First-principles data

| Compound | Symmetry | System | Functional | Remark | E_surf [J/m^2] |
|---|---|---|---|---|---|
| ZnRu5Nb4(110) surface | P4/mmm, #123 | 8.9 Å thick film | MACE-MPA-0 (machine-learned potential) | - | 1.82 |
| Al2S3 | C2/m | (100) surface, 22.3 Å film | LAK | doubtful: it includes the strain energy of another functional's geometry | 0.20 |
| AuRu2Y3(110) surface | P4/mmm, #123 | 9.6 Å thick film | GGA-PBEsol | - | 1.50 |
| AlPtLi2(110) surface | F-43m, #216 | 10.6 Å thick film | PET-MAD-S 1.6 (machine-learned potential) | - | 1.11 |
| CuPt2Y(100) surface | I4/mmm, #139 | 10.2 Å thick film | HSE03 | doubtful: it includes the strain energy of another functional's geometry | 1.54 |
| Sn5BaTe6(010) surface | C2/m, #12 | 6.8 Å thick film | GGA-PBEsol | - | 0.55 |
| Cd2ZnS2Te | Imm2 | (100) surface, 8.3 Å film | r²SCAN+SOC | doubtful: it includes the strain energy of another functional's geometry | 0.31 |
| Eu2CN2Cl2(100) surface | C2/m, #12 | 14.2 Å thick film | HSE12 | doubtful: it includes the strain energy of another functional's geometry | 0.76 |
| ordered In0.2Al0.8Sb(100) surface | I-4m2, #119 | 6.6 Å thick film | rev-vdW-DF2 | doubtful: it includes the strain energy of another functional's geometry | 0.67 |
| hexagonal tantalum diboride(11-20) surface | - | 7.7 Å thick film | PET-OMat-S (machine-learned potential) | - | 2.49 |
| Rh2MoTi3(110) surface | P4/mmm, #123 | 8.8 Å thick film | vdW-DF3-opt1 | doubtful: it includes the strain energy of another functional's geometry | 2.38 |
| Nb2Mn3Al | P63/mmc | (10-10) surface, 4.2 Å film | SevenNet-0 (machine-learned potential) | - | 2.43 |
| Sn4AuNi(001) surface | P21/c, #14 | 13.2 Å thick film | DFT-LDA | doubtful: it includes the strain energy of another functional's geometry | 0.50 |
| V4N2PAs | P-6m2 | (11-20) surface, 7.5 Å film | r²SCAN+SOC | doubtful: it includes the strain energy of another functional's geometry | 1.66 |
| NiRb2Cl5(100) surface | I4mm, #107 | 14.1 Å thick film | vdW-DF2 | doubtful: it includes the strain energy of another functional's geometry | 0.21 |
| ZnPdYb(001) surface | Pnma, #62 | 15.6 Å thick film | HSE | doubtful: it includes the strain energy of another functional's geometry | 0.96 |
| GaCa2GeAs(010) surface | P21/m, #11 | 8.3 Å thick film | HSE12 | doubtful: it includes the strain energy of another functional's geometry | 0.82 |
| PdLaMg(10-10) surface | P-62m, #189 | 19.8 Å thick film | rev-vdW-DF2 | doubtful: it includes the strain energy of another functional's geometry | 1.14 |
| BiPbFr(010) surface | Imm2, #44 | 10.8 Å thick film | r²SCAN | - | 0.18 |
| TiPt2Al4 | R-3m | (11-20) surface, 10.7 Å film | HSE12s | doubtful: it includes the strain energy of another functional's geometry | 1.67 |
| Mg6Pd5Sn | Immm | (010) surface, 10.0 Å film | PET-OMAD-S (machine-learned potential) | - | 1.07 |
| Ag7Pd2(0001) surface | P-31m, #162 | 13.9 Å thick film | GGA-PBEsol | - | 1.05 |
| AlGeO3(11-20) surface | P-31m, #162 | 4.8 Å thick film | DFT-LDA | - | 1.74 |
| Co2Ni3Al2 | C2/m | (001) surface, 11.2 Å film | MEAM (force field) | - | 1.87 |